Computed values

Ga dangling bond (backed by two As and one O) with added SH near the interface of Al2O3 on cation-terminated In0.5Ga0.5As(001), in the In₀.₅Ga₀.₅As layer, 0.3 Å from its lower cation-terminated (001) boundary with Al₂O₃ (interface 2) by HSE06 (remark: one site in one model; one charge is only metastable; a lower structure may be missing; the passivant also bonds to other atoms; this method missed its lab check) => (0/-1) charge transition level above the VBM of In₀.₅Ga₀.₅As 1.15 eV, (-1/-2) charge transition level above the VBM of In₀.₅Ga₀.₅As 1.35 eV